Computed values

| Formula | System | Method | Remark | Initial-state O 1s binding-energy shift (relative to its element's mean in the defect-free film) [eV] | Initial-state O 1s binding-energy shift (relative to the same atom without the defect) [eV] |
|---|---|---|---|---|---|
| InGaZnO4 with an amorphous structure | O atom (bonded to 1 In, 1 Ga and 1 Zn; 3.34 Å from the defect) at an O vacancy holding two H (charge 0; as two H on metals; the missing O was bonded to 3 In and 1 Zn; nearest metals Zn at 1.9 Å, In at 2.2 Å, In at 2.2 Å, In at 2.3 Å and Zn at 3.0 Å) | r²SCAN | not checked against measurements; a learned potential made the glass; with the core hole its sign may differ | -0.31 | -0.01 |
| amorphous InGaZnO_x (In/Ga/Zn molar ratio 2/1/2) | O atom (bonded to 1 In, 1 Ga and 1 Zn; 3.72 Å from the defect) at interstitial H (charge +1; as a hydroxyl; nearest metals In at 2.5 Å, Zn at 2.7 Å, In at 2.8 Å, Ga at 2.9 Å and In at 3.1 Å) | r²SCAN | not checked against measurements; a learned potential made the glass; without the cell's charged background, about 0.2 eV higher per unit of positive charge; with the core hole its sign may differ | -0.02 | 0.06 |
| amorphous InGaZnO_x (In/Ga/Zn molar ratio 2/1/3) | O atom (bonded to 1 Ga and 2 Zn; 2.95 Å from the defect) at an O vacancy holding one H (charge -1; as H on metal; the missing O was bonded to 2 In, 1 Ga and 1 Zn; nearest metals In at 2.1 Å, Zn at 2.1 Å, Ga at 2.1 Å, In at 2.2 Å and Zn at 3.3 Å) | r²SCAN | not checked against measurements; a learned potential made the glass; metals trap two of the electrons, and in HSE06 such forms are almost never as stable as charge +1; includes a lasting rearrangement of the glass; without the cell's charged background, about 0.2 eV higher per unit of positive charge; with the core hole its sign may differ | 0.10 | -0.08 |
| amorphous In-Ga-Zn oxide (In:Ga:Zn = 1:1:4) | O atom (bonded to 3 Zn; to 1 In and 3 Zn without the defect; 1.59 Å from the defect) at interstitial H (charge -1; as a hydroxyl; nearest metals In at 2.5 Å, Zn at 2.7 Å, Zn at 2.7 Å, Zn at 2.7 Å and Zn at 2.7 Å) | r²SCAN | not checked against measurements; a learned potential made the glass; metals trap two of the electrons, and in HSE06 such forms are almost never as stable as charge +1; includes a lasting rearrangement of the glass; without the cell's charged background, about 0.2 eV higher per unit of positive charge; with the core hole its sign may differ | -0.52 | -0.96 |
| amorphous InGaZnO_x (In/Ga/Zn molar ratio 3/1/1) | O atom (bonded to 2 In and 1 Zn; 3.41 Å from the defect) at interstitial H (charge +1; as a hydroxyl; nearest metals Ga at 2.5 Å, Zn at 2.6 Å, In at 2.7 Å, In at 2.9 Å and In at 3.1 Å) | r²SCAN | not checked against measurements; a learned potential made the glass; without the cell's charged background, about 0.2 eV higher per unit of positive charge; with the core hole its sign may differ | -0.33 | 0.04 |
| amorphous InGaZnO_x (In/Ga/Zn molar ratio 1/1/2) | O atom (bonded to 1 In, 1 Ga and 1 Zn; 3.05 Å from the defect) at interstitial H (charge -1; as a hydroxyl; nearest metals In at 2.5 Å, In at 2.6 Å, Zn at 2.6 Å, Zn at 2.8 Å and In at 2.9 Å) | r²SCAN | not checked against measurements; a learned potential made the glass; metals trap two of the electrons, and in HSE06 such forms are almost never as stable as charge +1; without the cell's charged background, about 0.2 eV higher per unit of positive charge; with the core hole its sign may differ | -0.46 | -0.14 |
| amorphous indium zinc oxide with an atomic In:Zn ratio of 1:1 | O atom (bonded to 3 In and 1 Zn; 3.15 Å from the defect) at an O vacancy (charge +2; the missing O was bonded to 1 In and 3 Zn; nearest metals Zn at 2.0 Å, Zn at 2.2 Å, Zn at 2.5 Å, In at 2.6 Å and Zn at 3.4 Å) | r²SCAN | not checked against measurements; a learned potential made the glass; without the cell's charged background, about 0.2 eV higher per unit of positive charge; with the core hole its sign may differ | 0.37 | -0.12 |
| amorphous indium gallium oxide with an atomic In:Ga ratio of 2:1 | O atom (bonded to 3 In and 1 Ga; 3.20 Å from the defect) at an O vacancy holding one H (charge +1; as H on metal; the missing O was bonded to 1 In and 2 Ga; nearest metals Ga at 2.1 Å, Ga at 2.5 Å, In at 3.1 Å, Ga at 3.2 Å and Ga at 3.6 Å) | r²SCAN | not checked against measurements; a learned potential made the glass; without the cell's charged background, about 0.2 eV higher per unit of positive charge; with the core hole its sign may differ | 0.33 | 0.26 |